1. C15 TiCo<sub>2</sub> (Fd-3m), Be dopant on a Co site (Be<sub>Co</sub>), 1/16 substitution: PET-OMat-S (machine-learned potential) substitution energy -0.60 eV
2. Li<sub>2</sub>MoOF<sub>5</sub> (Cm): DFT (PBEsol) largest atomic spin magnetic moment 0.510 Bohr magnetons
3. t-hafnium oxide, W dopant on a Hf site (W<sub>Hf</sub>), dopant: W, 12.5%: SOGGA total spin moment m<sub>s</sub> of the cell 2 Bohr magnetons, largest atomic spin magnetic moment 1.508 Bohr magnetons
4. Fe2Co3 (R-3m): PET-OMat-S (machine-learned potential) (remark: not the ground state) mean atomic volume 10.8 Å³/atom